Calculated properties

r2SCAN gives Ag substituting for Hg in HgZn3Te4 in Pmn21 (1 in 4) (remark: doubtful) a substitution energy of 0.6 eV.

PET-OMat-S (machine-learned potential) predicts that a Fe-on-Ni substitution (FeNi) (16-fold site) in TaNi₅ in F4̄3m, No. 216 (on 1 of 20 sublattice sites) has a substitution energy of 0.3 eV.

WC predicts that a S-on-Sb substitution (SSb) in BaZn₂Sb₂ in I4/mmm, No. 139 (on 1 of 10 sublattice sites) (remark: doubtful: it includes the strain energy of another functional's geometry) has a substitution energy of -1.1 eV.

PBEsol+D3(BJ) predicts that Sn substituting for As in thortveitite-type Ca2As2O7 in C2/m (1 in 6) (remark: doubtful: it includes the strain energy of another functional's geometry) has a substitution energy of 2.1 eV.

PBEsol+D3 predicts that a Pb-on-As substitution (PbAs) in beta-As₂Te₃ in R3̄m, No. 166 (on 1 of 14 sublattice sites) (remark: doubtful: it includes the strain energy of another functional's geometry) has a substitution energy of 0.0 eV.

WC gives P substituting for Te (site 1 of 3) in Hg2SeTe in P3m1 (1 in 9) a substitution energy of 0.3 eV.

MACE-MPA-0 (machine-learned potential) predicts that a Pt-on-Ni substitution (PtNi) (site 1 of 2) in Ni₂Si in Pnma, No. 62 (on 1 of 16 sublattice sites) has a substitution energy of 0.1 eV.

optPBE-vdW gives a Pb-on-Bi substitution (PbBi) in A15 Nb₃Bi (on 1 of 8 sublattice sites) a substitution energy of 0.3 eV.

BEEF-vdW gives a Ca-on-La substitution (CaLa) in fergusonite LaNbO₄ in C2/c, No. 15 (on 1 of 4 sublattice sites) (remark: doubtful: it includes the strain energy of another functional's geometry) a substitution energy of 3.9 eV.

HSE06 predicts that a Ge-on-Ti substitution (GeTi) in delta′-Ti₂N (on 1 of 20 sublattice sites) has a substitution energy of 4.0 eV.

HSE06 gives Hg substituting for Au in Ba2Pd4AuGe3 in P-4m2 (1 in 4) a substitution energy of -0.1 eV.

PET-OMAD-S (machine-learned potential) gives an Al-on-Zn substitution (AlZn) (site 2 of 5) in Y₂AuZn₇ in C222, No. 21 (on 1 of 21 sublattice sites) a substitution energy of -0.3 eV.

r2SCAN gives an Y-on-Sr substitution (YSr) in K2NiF4-type Sr₂RuO₄ (on 1 of 10 sublattice sites) a substitution energy of -1.5 eV.

r2SCAN gives Pb substituting for In in TaRu2In in P4/mmm (1 in 8) a substitution energy of 1.8 eV.

PBEsol predicts that a S-on-O substitution (SO) (next to 2 Ge and 1 Sn) in ordered Sn₀.₅Ge₀.₅O₂ in Cmmm, No. 65 (on 1 of 16 sublattice sites) has a substitution energy of 3.7 eV.

LDA gives a Na-on-Ni substitution (NaNi) in Ni₂In₃ in P3̄m1, No. 164 (on 1 of 12 sublattice sites) (remark: doubtful: it includes the strain energy of another functional's geometry) a substitution energy of 1.6 eV.

LDA gives a Cd-on-Al substitution (CdAl) in β-Al₂TiO₅ in Cmcm, No. 63 (on 1 of 12 sublattice sites) (remark: doubtful: it includes the strain energy of another functional's geometry) a substitution energy of 8.3 eV.

r2SCAN+rVV10 predicts that a Zn-on-Cu substitution (ZnCu) (site 1 of 2) in Cu₃BiSe₄ in Pmn2₁, No. 31 (on 1 of 12 sublattice sites) has a substitution energy of -1.0 eV.

HSE06 gives Bi substituting for Cu in Sr2CuSi2O7 in P-421m (1 in 4) (remark: doubtful: it includes the strain energy of another functional's geometry) a substitution energy of 1.3 eV.

MACE-MPA-0 (machine-learned potential) predicts that a Ga-on-In substitution (GaIn) (site 3 of 4) in In₄Sn₃O₁₂ in P1, No. 1 (on 1 of 8 sublattice sites) has a substitution energy of -0.3 eV.

PET-MAD-S 1.6 (machine-learned potential) predicts that an In-on-Ir substitution (InIr) in NbIr₃ in Pm3̄m, No. 221 (on 1 of 24 sublattice sites) has a substitution energy of 1.5 eV.

mBEEF predicts that a Zn-on-Al substitution (ZnAl) (site 2 of 2) in ordered Ga₀.₆Al₀.₄P₀.₄As₀.₆ in Cm, No. 8 (on 1 of 6 sublattice sites) (remark: doubtful: it includes the strain energy of another functional's geometry) has a substitution energy of 1.6 eV.

HSE06 gives a S-on-F substitution (SF) in LaInF₆ in Fm3̄m, No. 225 (on 1 of 24 sublattice sites) (remark: doubtful: it includes the strain energy of another functional's geometry) a substitution energy of 5.2 eV.

r2SCAN predicts that a Si-on-Ge substitution (SiGe) in ZrGeO₄ in C2/c, No. 15 (on 1 of 4 sublattice sites) has a substitution energy of -3.2 eV.

WC gives a Sn-on-Ge substitution (SnGe) in KGeH₃ in Pm, No. 6 (on 1 of 6 sublattice sites) (remark: doubtful: it includes the strain energy of another functional's geometry) a substitution energy of 0.4 eV.

LDA gives an As-on-S substitution (AsS) (site 2 of 2) in ordered AgInS₁.₅Te₀.₅ in C2, No. 5 (on 1 of 12 sublattice sites) (remark: doubtful: it includes the strain energy of another functional's geometry) a substitution energy of 1.8 eV.

HSE06 predicts that a vanadium-on-Cd substitution (next to 3 S and 1 Te) in MgCd₂STe₂ in P3m1, No. 156 (on 1 of 8 sublattice sites) (remark: doubtful: it includes the strain energy of another functional's geometry) has a substitution energy of 0.2 eV.

PBEsol gives Si substituting for As in La2Ir4AsP3 in P-4m2 (1 in 4) a substitution energy of -0.8 eV.

r2SCAN+D3(BJ) predicts that a C-on-P substitution (CP) in ZnSnPSb in I2₁2₁2₁, No. 24 (on 1 of 8 sublattice sites) has a substitution energy of 2.9 eV.

rMS-RPBEl gives a W-on-Pd substitution (WPd) (next to 5 Pd and 5 Ti) in Ti₃Pd₅ in P4/mmm, No. 123 (on 1 of 20 sublattice sites) (remark: doubtful: it includes the strain energy of another functional's geometry) a substitution energy of 3.1 eV.

PBEsol predicts that a P-on-Bi substitution (PBi) in LaGaSbBi in P2₁, No. 4 (on 1 of 8 sublattice sites) has a substitution energy of 0.0 eV.

GAM gives a Mo-on-Cr substitution (MoCr) in CrNi₇ in P4/mmm, No. 123 (on 1 of 4 sublattice sites) (remark: doubtful: it includes the strain energy of another functional's geometry) a substitution energy of -1.0 eV.